First-principles data

When the ligand transfer F* + Si(CH3)4 → CH3* + SiF(CH3)3, which hands CH3 to a top Hf atom (originally bonded to 6 F) on amorphous form of HfF₄ (1.39 nm² cell) is calculated with rev-vdW-DF2//r2SCAN+rVV10 (remark: not checked against measurements; one site of one small amorphous model), the adsorption energy of the reactant in the initial state, negative when bound is -0.38 eV, the energy of the separated products relative to the separated reactants is 0.71 eV, the ΔE from separated reactants to adsorbed products, prior to desorption is -0.08 eV and the energy change on desorption of the gaseous product is 0.79 eV.
When the gas-phase reaction Al(EtCp)(CH3)2 → Al(cyclo[C(CH2CH2)CHCHCHCH])(CH3) + CH4 is calculated with ωB97M-V//PBE0-D3(BJ) (remark: not checked against measurements), the enthalpy of reaction at 298 K is 61.1 kJ/mol.
When interstitial B at the coincidence interface of Al-terminated θ-CuAl2(001) with two sheets of graphene (one solute atom per 1.08 nm², matched at 3:20 surface cells, rotated by 15°, graphene strained by 3.5% and -0.4%) is calculated with rev-vdW-DF2 (remark: not checked against measurements; an idealized interface, with no sites tried inside the graphene), the ground-state-site segregation energy from an interstitial site in bulk CuAl₂ (negative if energetically favourable) is 0.08 eV.
When a Zn atom (neighbours O at 1.92, 1.99 and 2.04 Å; nearest metal Ga at 2.54 Å; 1.7 Å from the defect) at an O vacancy holding one H (charge 0; as H on metal; the missing O was bonded to 1 Ga and 2 Zn; nearest metals Ga at 1.6 Å, Zn at 1.7 Å, Zn at 2.3 Å, Ga at 3.2 Å and Ga at 3.4 Å) in amorphous Ga-Zn mixed oxide with a molar Ga-to-Zn ratio of 1:1 is calculated with LAK on r2SCAN geometries (remark: not checked against measurements; a learned potential made the glass; the isotropic part lacks core polarization; this form is never the stable one in HSE06), the ⁶⁷Zn isotropic hyperfine parameter A_iso is 361 MHz, the principal value of A(⁶⁷Zn) with the smallest magnitude is 346 MHz, the ⁶⁷Zn hyperfine tensor eigenvalue of second-largest magnitude is 349 MHz and the ⁶⁷Zn hyperfine principal value (largest in magnitude) is 387 MHz.
When Ti(N(CH3)2)Cl adsorbed on Al-terminated Al3Ti(110) is calculated with r2SCAN+rVV10//rev-vdW-DF2 (remark: the same calculation in rev-vdW-DF2 missed its lab check; may include the slab's own magnetism; the program warned about an electronic state), the formation energy relative to Ti(s), CH₄(g), NH₃(g), HCl(g) and H₂(g) is -1.34 eV.
When CH3N(CH2)CH2 adsorbed on Cu(111) is calculated with rev-vdW-DF2, the net atoms-in-molecules (AIM) charge of the adsorbate is -0.04 e, the work-function difference between the surface with and without the adsorbate, one adsorbate per 0.9 nm² is -1.07 eV and the harmonic ν_max of the adsorbate is 3093 cm^-1.
When the reaction CH2OH* → CHOH* + H* on Co/Si-terminated CoSi2(110) is calculated with RPBE//rev-vdW-DF2, the energy barrier for the surface reaction from the adsorbed initial state is 0.65 eV.
When the etch step (*N)ZrF3 + HF(g) → *NH + ZrF4(g) (HF breaking the last Zr-N back bond; once the site has reacted with 2 HF; Zr in place of the reacting Si atom; the site also has a dative bond to *NH2) on β-phase Si₃N₄ (0001) surface functionalized with NH₂ at 6.0 groups/nm² and NH at 6.0 groups/nm² (1.50 nm² cell) is calculated with HSE06-D3(BJ)//r2SCAN+rVV10 with a ωB97M-V cluster correction (remark: r2SCAN+rVV10 missed its lab check on barriers), the TS energy relative to isolated reactants is 0.38 eV, the energy barrier for the back reaction from the adsorbed product complex is 1.91 eV and the largest forward energy span between any two states of the reaction profile, including desorption is 2.05 eV.